{"compound": "monoclinic AlB2GaP4", "space_group": "#8", "system": "V_B^× defect (site 1 of 2), 32-atom supercell, referenced to the pure elements", "method": "GGA-PBEsol", "formation energy E_f [eV]": 2.9}
{"compound": "orthorhombic Ag4ScY(100) slab", "space_group": "#65", "system": "5.1 Å thick film", "method": "r²SCAN", "DOS within ~0.2 eV of E_F [states/eV per atom]": 0.893}
{"compound": "KZnAs", "space_group": "P-6m2", "system": "Si substituting for As, 1 in 12", "method": "r²SCAN+rVV10", "remark": "doubtful", "energy of substitution [eV]": 2.1}
{"compound": "Hf3Zr3Nb2N8", "space_group": "C2/m", "system": "neutral C interstitial, 48-atom cell, from the pure elements", "method": "r²SCAN+SOC", "remark": "doubtful: it includes the strain energy of another functional's geometry", "formation energy E_f [eV]": 6.0}
{"compound": "hexagonal B4CaNb(11-20) slab", "space_group": "#191", "system": "4.6 Å thick film", "method": "HSE12s", "remark": "doubtful", "DOS within ~0.2 eV of E_F [states/eV per atom]": 0.219}
{"compound": "orthorhombic Al3Ni3PtRu", "space_group": "#38", "method": "HSE", "cell volume per atom [Å³ per atom]": 12}
{"compound": "tetragonal Ru2Y3Zn(110) slab", "space_group": "#123", "system": "9.6 Å thick film", "method": "BEEF-vdW", "vacuum work function [eV]": 3.7}
{"compound": "CaMg2CdTeSe3", "space_group": "Immm", "method": "GGA-PBEsol", "polycrystalline transverse sound velocity [km/s]": 2.548, "Debye temperature derived from elastic moduli [K]": 293.3}
{"compound": "tetragonal AgHfZr2(110) slab", "space_group": "#123", "system": "6.7 Å thick film", "method": "r²SCAN+D3(BJ)-ATM", "vacuum work function [eV]": 3.9}
{"compound": "hexagonal Ca2RhZn3(10-10) slab", "space_group": "#194", "system": "13.8 Å thick film", "method": "r²SCAN", "specific surface energy [J/m²]": 0.8}
{"compound": "As2LaZn", "system": "(100)-oriented slab, thickness: approx. 8 Å, indexing: ordered cell", "method": "mBEEF", "vacuum work function [eV]": 3.9}
{"compound": "Sc9Ga3O2", "space_group": "P-3m1", "system": "neutral Ga vacancy (site 2 of 2), 28-atom cell", "method": "GGA-PBEsol", "DOS within ~0.4 eV of E_F [states/eV per atom]": 0.931}
{"compound": "BaGe7P12", "space_group": "R-3", "system": "Al substituting for Ge (6-fold site), 1 in 14", "method": "mBEEF", "remark": "doubtful: it includes the strain energy of another functional's geometry", "energy of substitution [eV]": -0.8}
{"compound": "triclinic FInO3Se(010) slab", "space_group": "#2", "system": "12.4 Å thick film", "method": "r²SCAN", "ionization potential (IP) [eV]": 7.2}
{"compound": "trigonal Ga2LaSi2", "space_group": "#164", "system": "Sb_Si defect, 1/18 substitution", "method": "r²SCAN+SOC", "energy of substitution [eV]": -0.2}
{"compound": "cubic AuNb3", "space_group": "#223", "system": "Y_Nb defect, 1/24 substitution", "method": "GGA-PBEsol", "energy of substitution [eV]": 0.4}
{"compound": "trigonal MgS3Te3Zn5", "space_group": "#156", "system": "Sb_S defect (site 1 of 3), 1/9 substitution", "method": "BLYP", "remark": "doubtful: it includes the strain energy of another functional's geometry", "energy of substitution [eV]": 2.3}
{"compound": "orthorhombic AuBa(100) slab", "space_group": "#62", "system": "8.3 Å thick film", "method": "optB88-vdW", "DOS within ~0.2 eV of E_F [states/eV per atom]": 0.753}
{"compound": "NaInSb", "space_group": "P1", "system": "Te substituting for Sb (8-fold site), 1 in 12", "method": "r²SCAN", "lattice parameter a [Å]": 4.574, "b [Å]": 5.903, "c [Å]": 7.732, "average bond length at the dopant site (8 nearest neighbors) [Å]": 3.230, "change in cell volume per atom [%]": 1.242}
{"compound": "tetragonal AlFe2GaNi12", "space_group": "#139", "method": "DFT-LDA", "net magnetization [μB per atom]": 0.7}
{"compound": "monoclinic AuBaBiSe3(010) slab", "space_group": "#11", "system": "8.5 Å thick film", "method": "GGA-PBEsol", "⟨d_NN⟩ [Å]": 2.650, "film thickness measured between the outermost atomic centers [Å]": 8.006, "min. internuclear distance [Å]": 2.404}
{"compound": "tetragonal Ir3Pt(100) slab", "space_group": "#139", "system": "5.8 Å thick film", "method": "r²SCAN+SOC", "vacuum work function [eV]": 5.6}
{"compound": "InGa3AlSb5", "space_group": "Cm", "method": "GGA-PBEsol", "remark": "without LO-TO splitting", "highest-frequency Γ mode without LO–TO splitting [cm-1]": 312}
{"compound": "monoclinic Ca2CuGe3Pd2", "space_group": "#6", "method": "vdW-DF2", "DOS within ~0.4 eV of E_F [states/eV per atom]": 0.557}
{"compound": "tetragonal Ca2Pb2STe3", "space_group": "#139", "method": "RPA@r²SCAN", "enthalpy of formation [eV atom⁻¹]": -1.2}
{"compound": "tetragonal Cd4MgO5(110) slab", "space_group": "#139", "system": "4.6 Å thick film", "method": "HSE", "ionization potential (IP) [eV]": 5.3}
{"compound": "orthorhombic F2OV", "space_group": "#44", "system": "two-dimensional crystal, 1-layer-thick film", "method": "BEEF-vdW", "largest atomic spin magnetic moment [Bohr magnetons]": 1.042}
{"compound": "Ti6GaSn2", "space_group": "P31m", "system": "neutral H interstitial, 27-atom cell, from the pure elements", "method": "SCAN+rVV10", "remark": "doubtful: it includes the strain energy of another functional's geometry", "formation energy E_f [eV]": -0.7}
{"compound": "orthorhombic Al6CuRu3(010) slab", "space_group": "#38", "system": "8.7 Å thick film", "method": "r²SCAN", "calculated E_g [eV]": 0.0}
{"compound": "monoclinic Ag2HgS3SnTe", "space_group": "#8", "method": "HSE", "min. internuclear distance [Å]": 2.416}
{"compound": "BiPd4Pt", "system": "(010)-oriented slab, ~8 Å thick, indexed on the ordered crystal's axes, outermost Pd replaced by Au", "method": "GGA-PBEsol", "calculated E_g [eV]": 0.0}
{"compound": "monoclinic GePt2Si2", "space_group": "#11", "method": "r²SCAN", "DOS within ~0.2 eV of E_F [states/eV per atom]": 0.296}